Calculated properties

Q: What does DFT (LDA) give for perovskite BaZrO3 with 2 Ta for Zr and 1 Ba vacancy in 8 formula units (lowest arrangement found, stress-free, space group R-3m, pseudocubic axes a ≤ b ≤ c, single domain at 0 K and fixed strain) (remark: the same calculation in r2SCAN+rVV10 missed its lab check)?
A: The lowest principal static permittivity is 52.5, the middle principal static permittivity is 52.5 and the highest principal static permittivity is 68.7.

Q: What does DFT-PBEsol give for rutile TiO2 with 1 B_Ti and 1 H_i per 16-f.u. cell (configuration: lowest energy found, geometry: stress-free, space group: P1, axes: ideal rutile with a ≤ b, single domain, 0 K, fixed strain) (remark: the same calculation in r2SCAN+rVV10 missed its lab check; the rutile cell can't hold a distortion that may lower it; the cell is polar, so this may be a frozen ferroelectric's response; undoped rutile TiO2 comes out much too soft)?
A: The lowest principal static permittivity is 133, the middle principal static permittivity is 158 and the highest principal static permittivity is 261.

Q: What does r2SCAN+rVV10 with PBEsol's Born charges and ε∞ give for the Ruddlesden-Popper phase Sr4Ti3O10 with 1 Ba substituted for Sr in a cell of 2 formula units (stress-free, space group Amm2, the ideal Ruddlesden-Popper cell's axes a ≤ b, single domain at 0 K and fixed strain) (remark: this method missed its lab check; a very soft mode makes the permittivity uncertain along one axis; functionals disagree over twofold along one direction)?
A: The lowest principal static permittivity is 39.4, the middle principal static permittivity is 446 and the highest principal static permittivity is 510.

Task: estimate the DFT-PBEsol result for the Ruddlesden-Popper phase Sr5Ti4O13 with 2 Zr substituted for Ti in a cell of 2 formula units (lowest arrangement found, stress-free, space group Cc, the ideal Ruddlesden-Popper cell's axes a ≤ b, single domain at 0 K and fixed strain) (remark: the same calculation in r2SCAN+rVV10 missed its lab check; the cell is polar, so this may be a frozen ferroelectric's response).
Answer: lowest principal static permittivity 35.6, middle principal static permittivity 85.3 and highest principal static permittivity 111

Q: What does DFT-PBEsol give for perovskite KNbO3 ((111) film at -2% biaxial strain, space group R3m, pseudocubic axes a ≤ b ≤ c, single domain at 0 K and fixed strain) (remark: the same calculation in r2SCAN+rVV10 missed its lab check; the cell is polar, so this may be a frozen ferroelectric's response)?
A: The lowest principal static permittivity is 42.8, the middle principal static permittivity is 62.8 and the highest principal static permittivity is 62.8.